Computed values

Within r²SCAN, O_i in amorphous InGaZnO₄ generated with a cooling rate of 270 K/ps (at a site where it rests at charge 0 as a peroxide ion, with O bonded to Ga at 1.98 Å, Ga at 2.12 Å, and O bonded to In at 2.09 Å, In at 2.22 Å) (remark: a learned potential made the glass; not checked against measurements, and a related check on crystals missed; the RPA puts such levels lower in energy; one site in one model) is found to have a transition level ε(0/2−) measured down from the CBM of 1.09 eV.